First-principles data

With r2SCAN+rVV10, we obtain for Ag(110) covered by ferroelectric orthorhombic HfO2(110) (remark: an idealized interface; this method failed its lab check) a high-frequency (clamped-ion) inverse interface capacitance of 1.4 m²/F and an EOT increase with ions held fixed of 0.5 Å.
Calculations on I41/a CaMoO4(112) on Fm-3m PbSe(111) with r2SCAN+rVV10 yield a work per unit area to separate the interface into two free surfaces of 0.24 J/m², a shortest interfacial contact distance of 2.66 Å and an interface dipole of -0.20 eV.
Calculations on AlGaN2(0001) contacted by InBi with r2SCAN yield a γ_int of 1.28 J/m².
With r2SCAN+rVV10, we obtain for TiAl(101) deposited on CrB-type VB(111) a reversible work per unit area to separate the interface into two free surfaces of 4.53 J/m², a work of adhesion (limited to the metal's work of cohesion) of 4.09 J/m², a θc of 0 deg and a vertical distance across the interface of 1.73 Å.
With a dielectric-dependent hybrid with spin–orbit coupling, we obtain for the AgTaO3–BiSc0.75Al0.25O3 heterointerface on a (001) AgTaO3 substrate (remark: this method failed a lab check: barrier for electrons) an Ec(BiAl0.25Sc0.75O3) - Ec(AgTaO3) of 0.325 eV.
With a dielectric-dependent hybrid with spin–orbit coupling, we obtain for the LaAlO3–YGaO3 heterointerface on a (001) YGaO3 substrate (remark: this method failed a lab check: barrier for electrons) an Ec(YGaO3) - Ec(LaAlO3) of 0.614 eV.
With r2SCAN+rVV10 with HSE06 band edges, we obtain for CdP2(100) on top of Rh2O3(100) an Ev(CdP2) - Ev(Rh2O3) of 0.10 eV and an Ec(CdP2) - Ec(Rh2O3) of -0.34 eV.
Calculations on rhombohedral MoS2(0001) covered by K(110) with r2SCAN+rVV10 (remark: this method failed a lab check: work of separation) yield a work per unit area to separate the interface into two free surfaces of 0.68 J/m².